First-principles data

| Formula | Space group | Case | Theory | Remark | Result |
|---|---|---|---|---|---|
| Fe2CoNi | P2/m, no. 10 | - | DFT-LDA | - | formation energy 0.04 eV/atom |
| ordered CsPbCl1.5Br1.5 | P-4m2, no. 115 | under 2 GPa pressure | PBE+D3 | - | m_e* 0.18 m0 |
| CrTaS4 | Cmmm | +1.5% uniaxial strain along [010], other dimensions held | GGA-PBEsol | - | average nearest-neighbor distance 2.354 angstrom; minimum first-shell distance around Cr 2.293 angstrom; maximum distance from Cr to its first-shell neighbors 2.418 angstrom |
| Fe5Ni3 | Im-3m, no. 229 | - | GGA-PBE | - | lattice parameter along the a axis 5.719 angstrom; volumetric mass density 8.083 g/cm³; average nearest-neighbor distance 2.477 angstrom |
| PbZr3O4F6 | Fm-3m, no. 225 | under 12 GPa pressure | GGA-PBEsol | without LO-TO splitting | highest optical phonon frequency at Γ 693 cm⁻¹ |
| ordered Hf0.5Zr0.5N | P-6m2, no. 187 | - | r2SCAN meta-GGA | doubtful | average Fermi velocity 4.678 10⁵ m/s |
| Pd3Mg3Al2 | Pmm2, no. 25 | - | GGA-PBE | - | volumetric mass density 5.617 g/cm³; average nearest-neighbor distance 2.742 angstrom; lattice parameter along the a axis 4.323 angstrom; cell length b 5.936 angstrom; length of lattice vector c 5.139 angstrom; average distance from the Mg site to its 12 nearest neighbors 2.872 angstrom |
| Pb3HfZr2O9 | P3m1, no. 156 | - | r2SCAN meta-GGA | - | formation energy -2.80 eV/atom |